Computed values

L12 LiAu3, r²SCAN geometry | r²SCAN + Boltzmann transport with a constant mean free path (remark: not checked against measurements) | transverse orbital magnetoresistance Δρ/ρ (averaged over three axes, with field times mean free path at 100 T nm): 2.7 % | transverse orbital magnetoresistance Δρ/ρ (averaged over three axes, with field times mean free path at 1000 T nm): 56 % | longitudinal orbital magnetoresistance Δρ/ρ (averaged over three axes, with field times mean free path at 100 T nm): 0.65 % | longitudinal orbital magnetoresistance Δρ/ρ (averaged over three axes, with field times mean free path at 1000 T nm): 15 %
otherwise H-terminated Si(001)-(2×1), reaction H2S(g) → SH* + H* (dissociative adsorption) at the two atoms of one dimer (bare Si and bare Si), periodic surface cell, 2.36 nm² | r²SCAN+rVV10 | length of the new S-Si bond in the product: 2.16 Å | length of the new H-Si bond in the product: 1.49 Å
SiMe3(OEt) adsorbed on diamond(100)-(2×1), with one H on each dimer atom, undissociated, 0.99 molecules/nm² | r²SCAN+rVV10 | shortest nonbonded distance from adsorbate O to surface H: 2.56 Å
bare RuAl(110), C atom (in CH3AlCl; bonded to 3 H and Al) of reacted AlMeCl2 (split into CH3AlCl (on Ru) and Cl (on Al and Ru)), coverage 1.00 per nm² | PBEsol ΔSCF on r²SCAN+rVV10 geometries (remark: not checked against measurements; other products may be lower) | core-level C 1s binding-energy shift (relative to C bonded to 3 H and Al in gaseous AlMeCl2, after adding the adsorbate-free surface's work function): -2.46 eV
a-InGaZnO4 cooled at a rate of 270 × 10¹² K/s, O atom (bonded to 2 In and 1 Zn; 3.36 Å from the defect) at an O vacancy (charge +2; the missing O was bonded to 2 In and 1 Ga; nearest metals Ga at 2.1 Å, In at 2.4 Å, In at 2.8 Å, Ga at 3.5 Å and In at 3.8 Å) | r2SCAN (remark: such values missed their lab check; a learned potential made the glass; includes a lasting rearrangement of the glass) | quadrupole coupling C_Q of ¹⁷O: 5.76 MHz | field-gradient asymmetry η: 0.63
dangling bond of As3≡Ga• type near the In0.5Ga0.5As(110)/Al2O3 interface, 1.1 Å into the In0.5Ga0.5As from interface 1, the upper (110) face of In0.5Ga0.5As against Al2O3, Fermi level at the VBM of In0.5Ga0.5As, against H2 molecules | HSE06 (remark: one site in one model; a charge may be bound only by the small cell; not checked against measurements) | formation energy from the H-passivated site (charge -1): 1.49 eV
amorphous In-Ga-Zn oxide (In:Ga:Zn = 1:1:4), Zn atom (bonded to 4 O; 2.73 Å from the defect) at interstitial H (charge +1; as a hydroxyl; nearest metals Zn at 2.5 Å, Zn at 2.5 Å, Zn at 2.6 Å, Zn at 2.7 Å and Ga at 3.2 Å) | r2SCAN (remark: such values missed their lab check; a learned potential made the glass) | quadrupole coupling C_Q of ⁶⁷Zn: -20.8 MHz | field-gradient asymmetry η: 0.62
Cd-doped monoclinic HfO2 (P21/c) with Cd on 9.38% of cation sites and charge-compensating vacancies on 4.69% of O sites, stress-free, Hf29Cd3O61 SQS supercell, one configuration | PBEsol | mean static permittivity (at fixed strain): 18.6 | lowest principal static permittivity (at fixed strain): 16.1 | middle principal static permittivity (at fixed strain): 19.1 | highest principal static permittivity (at fixed strain): 20.7
α-quartz silicon dioxide, complex of H at an interstitial site and F at an interstitial site, charge +1, spin 1/2, about C1 symmetry, nucleus: F with 1 Si at 1.63 Å, part of the defect, 2.08 Å from the atom with the most spin | HSE06 (remark: HSE06, which gave the structure, may spread the hole too far; in a test radical the isotropic part was over 25% off the all-electron value) | isotropic ¹⁹F hyperfine coupling a: 209 MHz | axial ¹⁹F hyperfine coupling b (A∥ = a + 2b): 279 MHz
monoclinic hafnia, complex of the Hf vacancy and Hf-site Si, charge -4, C1 symmetry, local vibrational mode: the 3rd highest of 3, mainly a stretch of O-Si | r2SCAN (remark: its lab check passed, but had no case like this; may lie within the host's longitudinal optical band) | harmonic wavenumber: 862 cm-1 | harmonic wavenumber (³⁰Si in place of ²⁸Si at the defect's Si): 856 cm-1 | harmonic wavenumber (¹⁸O in place of ¹⁶O at an O 1.66 Å from the defect's Si): 834 cm-1
isolated neutral Fe–W atom pair, lowest state found, referenced to the free atoms | scalar-relativistic ωB97M-V (remark: not checked against measurements) | interaction energy (0.3 Å apart): 10525.5 eV | interaction energy (0.35 Å apart): 6973.6 eV | interaction energy (0.4 Å apart): 4710.8 eV | interaction energy (0.45 Å apart): 3274.3 eV | interaction energy (0.5 Å apart): 2340.7 eV | interaction energy (0.6 Å apart): 1259.5 eV
wurtzite aluminum nitride (P63mc), Al-site Ta | HSE06 | highest stable charge: 2 e | lowest stable charge: -1 e
Ti-terminated rock-salt TiN(111) / bcc W(110) junction, bottom → top, 9:10 surface cells, ε_max = 0.9%, close-packed rows ∥ | RPBE (remark: the same calculation in r2SCAN missed its lab check; an idealized interface) | work of adhesion (between the lower TiN and the upper W): 4.84 J/m²
monoclinic Al7BN8 (Cm), B-site Si, ordered compound, μ_i set to the pure elements | HSE06 (remark: not checked against measurements) | formation energy with Fermi level in mid gap: -1.94 eV | most stable charge with Fermi level in mid gap: 1 e | formation energy with Fermi level at valence band top (charge +1): -4.46 eV
OH-terminated amorphous Al2O3 (7.2 OH nm⁻²), reaction Mo(cht)(CO)3 → Mo(cht)(CO)2* + CO (Mo(cht)(CO)3 = tricarbonyl(cycloheptatriene)molybdenum) at a full inhibitor layer of (dimethylamino)trimethylsilane (bound by SiMe3(NMe2) + H* → SiC3H9* + C2H7N; 2.7 per nm²), less one molecule per cell,, 1.11 nm² supercell, gas pressure 10 Pa | transition-state theory on optB88-vdW//r²SCAN+rVV10 (remark: not checked against measurements; one patch of a glass that a learned potential made; the slab has a lower form; with estimated vibrations) | Arrhenius activation energy of desorption of the gaseous product (250 °C): 0.30 eV | log10 of the rate constant of desorption of the gaseous product in s⁻¹ (250 °C): 11.5
anatase TiO2 with 4 Mg for Ti and 8 Ta for Ti in 12 formula units, lowest arrangement found, stress-free, space group P-1, the ideal anatase cell's axes a ≤ b, single domain at 0 K and fixed strain | PBEsol (remark: the same calculation in r2SCAN+rVV10 missed its lab check) | mean static permittivity: 19.7 | static permittivity along a: 21.6 | static permittivity along b: 24.5 | static permittivity along c: 13.1
cyclo[C(O)CCHCH2CCHCHCH2]* + * → cyclo[C(O)CCHCHCCHCHCH2]* + H* over Rh(211) | rev-vdW-DF2 (remark: this method missed its lab check) | activation barrier from the adsorbed reactant: 0.57 eV
tetragonal Nb4NiSi (P4/mcc), r²SCAN geometry | HSE06 | mean Fermi velocity: 2.73 ×10⁵ m/s
w-Ga0.75Sc0.25N with 6.25% O on the anion sublattice and 2.08% compensating vacancies on the cation sublattice, zero stress, one Ga35Sc12N45O3 SQS supercell, coherent switching path through the planar layered-hexagonal structure | PBEsol (remark: not checked against measurements) | switching barrier: 225.1 meV per formula unit | energy of the reversed state relative to the start, with the dopants left in place: 9.8 meV per formula unit
amorphous multicomponent oxide with In, Ga and Zn cations in a mole ratio of 3:1:2, Zn atom (bonded to 4 O; 3.22 Å from the defect) at an O vacancy holding two H (charge +2; as one H on metal and a hydroxyl; the missing O was bonded to 2 In and 1 Ga; nearest metals Ga at 1.8 Å, In at 2.2 Å, In at 2.4 Å, Ga at 3.4 Å and Zn at 3.5 Å) | r2SCAN (remark: not checked against measurements; a learned potential made the glass; without the cell's charged background, about 0.2 eV higher per unit of positive charge; with the core hole its sign may differ) | initial-state Zn 1s binding-energy shift (relative to its element's mean in the defect-free film): 0.37 eV | initial-state Zn 1s binding-energy shift (relative to the same atom without the defect): 0.11 eV
rutile SnO2(110) fluorinated to a coverage of 9.3 F atoms/nm², reaction Sn(CH3)* + 3 F* → Sn vacancy + SnF3(CH3)(g) at a top Sn atom (originally bonded to 5 O and 1 F), 1.29 nm^2 surface supercell | RPBE//r²SCAN+rVV10 (remark: not checked against measurements; a state may be metastable; sensitive to the slab's thickness) | desorption energy of the etch product: 2.33 eV
dissociative attachment process e + CH2BrI → I⁻ + CH2Br in the gas phase | ωB97M-V//ωB97X-D3(BJ) (remark: not checked against measurements) | thermochemical threshold energy at 0 K: -0.85 eV
interstitial C at the Al3Sc(111)/Ti-terminated TiN(111) coincidence interface, interfacial solute density of one atom per 0.87 nm², 1:4 surface cells in coincidence at 0°, TiN side strained by -3.4% and -3.4% | r2SCAN (remark: not checked against measurements; an idealized interface, with no sites tried inside the TiN) | segregation energy from an interstitial site in bulk Al3Sc (negative if bound) (most stable site): -0.68 eV
Mo(110) (clean surface), reaction RuCpEt(CO)2 → C9H9O2Ru* + H* (by C-H scission; RuCpEt(CO)2 = dicarbonyl(cyclopentadienyl)(ethyl)ruthenium), simulation cell cross-section 1.12 nm² | r²SCAN+rVV10 (remark: this method missed its lab check on barriers) | activation barrier (from the adsorbed state): 0.16 eV | transition-state energy (relative to the separated reactants): -4.14 eV